Simulation summary

With DFT (r2SCAN), we obtain for Sr-hardystonite (distrontium zinc disilicate) (for T = 600 K) a lattice thermal conductivity (a) of 1.6 W/(m K), a lattice thermal conductivity (b) of 1.6 W/(m K) and a lattice thermal conductivity (c) of 1.2 W/(m K).
With r²SCAN + SOC, we obtain for electrons in Na2CdCl4 [Pbam] a Seebeck coefficient at 300 K (doping 1e+18 per cm³) of -387 μV/K, a Seebeck coefficient at 300 K (doping 1e+19 per cm³) of -198 μV/K and a Seebeck coefficient at 300 K (doping 1e+20 per cm³) of -61 μV/K.
With r²SCAN+U, we obtain for CoCrSbO$_{6}$ [P4$_{2}$nm] (for T = 300 K) a median free path (heat carriers) of 64 nm, a median speed (heat carriers) of 4.0 km/s and a median lifetime (heat carriers) of 13 ps.
With DFT (r2SCAN), we obtain for BaPd$_{2}$S$_{4}$ [P2$_{1}$/m] an electron Frohlich coupling of 1.33, an electron polaron binding of 20 meV, an electron polaron mass of 1.2 m_e and a mean longitudinal polar phonon of 15 meV.
Calculations on AgAuP$_{3}$ [C2/m] (for T = 300 K) with DFT (r2SCAN) yield a median free path (heat carriers) of 9.8 nm, a median speed (heat carriers) of 1.8 km/s and a median lifetime (heat carriers) of 6.3 ps.
Calculations on InGeSbO$_{6}$ [P4$_{2}$nm] with DFT (r2SCAN) yield an elastic constant (C11) of 271 GPa, an elastic constant (C12) of 176 GPa, an elastic constant (C13) of 148 GPa, an elastic constant (C33) of 463 GPa, an elastic constant (C44) of 96.8 GPa and an elastic constant (C66) of 208 GPa.
Calculations on Ni3C [R-3c] with DFT (r2SCAN) yield a superconducting temperature at other mu star (0.10) of 0.43 K and a superconducting temperature at other mu star (0.16) of 0.00 K.
With r²SCAN and r²SCAN+rVV10, we obtain for aluminium thiophosphate [I222] (remark: signs depend on the cell's orientation) a Pockels coefficient (r41) of -1.43 pm/V, a Pockels coefficient (r52) of -0.95 pm/V and a Pockels coefficient (r63) of -0.93 pm/V.
Calculations on ZnPd$_{2}$PtO$_{6}$ [Cmmm] with DFT (r2SCAN) yield a vibrational free energy (50 K) of 71 meV/atom, a vibrational free energy (100 K) of 69 meV/atom, a vibrational free energy (200 K) of 61 meV/atom, a vibrational free energy (298 K) of 45 meV/atom, a vibrational free energy (600 K) of -37 meV/atom and a vibrational free energy (1000 K) of -201 meV/atom.
With DFT (r2SCAN), we obtain for CuAsOSe [P21] an isochoric specific heat at 298 K of 0.377 J/(g K).
Calculations on BiCuO$_{2}$ [P2$_{1}$/m] with r²SCAN+rVV10 yield a nearest neighbours (Cu–O) of 1.82 Å and a nearest neighbours (Bi–O) of 2.16 Å.
Calculations on the Ge 3d core level of YGe$_{3}$ [Cmcm] (reference: germanium, in space group 227) with DFT (r2SCAN) yield a binding energy from the Fermi level of 28.71 eV, a binding energy shift of -0.65 eV, an initial state part of the shift of -0.34 eV and a screening part of the shift of -0.32 eV.